At the r2SCAN+rVV10 level, OH adsorbed on hydroxylated monoclinic HfO2(001), with 7.6 bridging OH per nm² (molecular adsorption, coverage 0.95 nm⁻²) shows a surface deformation energy of 0.56 eV, an adsorbate distortion energy of 0.01 eV, an interaction energy of the deformed adsorbate and surface of -2.10 eV, a nonlocal correlation contribution to the adsorption energy (dispersion) of -0.13 eV, a ΔZPE of adsorption of 0.13 eV and a highest harmonic wavenumber of the adsorbate of 3797 cm⁻¹. According to LAK on r2SCAN geometries, a Zn atom (bonded to 4 O at 1.86 to 2.38 Å) in InGaZnO4 (amorphous, low density, 5.24 g/cm³) (undefected host, quenched structure no. 3) (remark: such values missed their lab check; a learned potential made the glass) has a ⁶⁷Zn quadrupole coupling constant (C_Q) of 43.1 MHz. At the r2SCAN on r2SCAN+rVV10 geometries level, a C atom (bonded to 3 F and C) of intact adsorbed CF3COOH on dried amorphous SiO2, with strained, exposed Si and 1.4 free OH per nm² (coverage 0.69 per nm²) (remark: one small patch, and a learned potential made the glass; the surface is metastable, as it has a lower form; at best metastable, as a reacted form is lower) shows a ground-state Bader charge of C of 1.94 e. At the rev-vdW-DF2//r2SCAN+rVV10 level, the reaction 1/2 S2(g) → S(surface) on Mo(100) surface carrying 7.6 adsorbed sulfur atoms per nm², with no termination before adsorption (0.79 nm^2 surface supercell) (remark: r2SCAN+rVV10 missed its lab check; r2SCAN+rVV10's magnetism here may be an artefact) shows a mean energy change of the reaction on going from zero to this coverage of -3.74 eV and an avg. reaction energy, initial coverage 5.1 nm⁻², final coverage as stated of -2.62 eV. According to RPBE ΔSCF on r2SCAN+rVV10 geometries, a surface Ni atom (bonded to 4 Si, and to Cl of the adsorbate; 0.2 Å above the adsorbate-free surface's top heavy atom) beside reacted SiH2Cl2 (split into ClH2Si (on Ni and Si) and Cl (on Si)) on clean NiSi(010) (Pnma setting, b the shortest axis) (at a coverage of 0.89/nm²) (remark: its lab check passed, but had no case like this; the thin slab distorts; the surface is metastable, as it has a lower form; other products may be lower) has a ΔBE(Ni 2p3/2) vs. the substrate peak of -0.91 eV. According to DFT-HSE06, a vacancy of Al next to a vacancy of O in θ-Al2O3 (space group C2/m) (charge +2, spin 3/2, on the Al site with 4 O at a mean 1.77 Å and the O site with 3 Al at a mean 1.83 Å, about Cs symmetry, nucleus: O with 3 Al at 1.80 to 1.94 Å, 2.98 Å from the atom with the most spin, mean of 2 alike) (remark: the ground state is unsure) has a local p-channel spin population (PAW-sphere projection) of 0.428 electrons. At the PBE0-D3(BJ) level, gaseous CoCl2(NH3) shows a ΔE(BS doublet − quartet) of 76.3 kJ mol⁻¹. At the rev-vdW-DF2//r2SCAN+rVV10 level, the reaction benzotriazole → C6H5N3* (with its ring open) on clean Ru(0001) (simulation cell cross-section 1.01 nm²) (remark: r2SCAN+rVV10 missed its lab check on barriers) shows a ΔE‡ (from the adsorbed state) of 0.16 eV and an ETS − E(separated reactants) of -2.57 eV.